DFT results

interstitial W in porous organosilicate glass (SiCOH) (methyl:Si ratio 2:3), charge 0, mean over cells' lowest sites by r²SCAN (remark: this method missed its lab check; the glass is a bond-switching model) → minimum interatomic distance to W 1.69 Å